Calculations on the thortveitite-type yttrium disilicate(110) surface (16.3 Å slab) with MACE-MPA-0+D3(BJ) (machine-learned potential) yield a surface formation energy of 1.24 J/m².
With PET-OMat-S (machine-learned potential), we obtain for rhombohedral LiCo3Fe3Si2Ge2 (space group R3m) a θD from elastic constants of 478.7 K.
With DFT (r2SCAN), we obtain for a sheet of WSSe (space group P-3m1) (2 layers) a reciprocal of the direction-averaged inverse hole effective mass of 1.184 m₀.
With PBE+D3, we obtain for the tetragonal SrAl4(100) surface (space group I4/mmm) (4.4 Å slab) (remark: doubtful: it includes the strain energy of another functional's geometry) a surface formation energy of 1.01 J/m².
Calculations on the orthorhombic LiAuAsCl(010) surface (space group Pmmn) (7.1 Å slab) with PBE+D3(BJ) (remark: doubtful: it includes the strain energy of another functional's geometry) yield a surface formation energy of 0.70 J/m².
With hybrid DFT (HSE06), we obtain for trigonal HgZnSe2 (space group P3m1) a calculated lowest direct band-gap energy E_dir of 0.671 eV.
Calculations on a neutral Li interstitial in rhombohedral Ge2BiSbS5 (space group R3m) (36-atom host supercell, chemical potentials taken from the elemental phases) with PET-OMat-S (machine-learned potential) (remark: doubtful: it includes the strain energy of another functional's geometry) yield an E_form of -1.73 eV.
Calculations on the (100) surface of HfTiO4 (space group P-421m) (9.3 Å film) with DFT (PBE) yield an E_vac − E_CBM of 4.62 eV.
Calculations on rhombohedral InAlAsBi (space group R3m) with DFT (r2SCAN) yield an a-axis length of 4.414 Å, a c-axis lattice parameter of 21.50 Å, a density of 5.844 g cm⁻³, an average nearest-neighbor distance ⟨dNN⟩ of 2.580 Å and a separation of the closest pair of atoms of 2.456 Å.
With DFT (PBE), we obtain for cubic Na3LiH4 (space group Pm-3m) an atomic volume of 12.9 Å^3/atom.
With PBE0@PBE, we obtain for an ultrathin sheet of rhombohedral BiSbSeTe2 (space group R3m) (2 layers thick) a calculated band gap Eg of 1.11 eV.
With DFT (PBE), we obtain for monoclinic Pt12Pd2Au (space group C2/m) an energy of mixing ΔE_mix (reference states: Pt4Pd and Pt4Au, both in space group R-3m) of -5.412 meV atom⁻¹.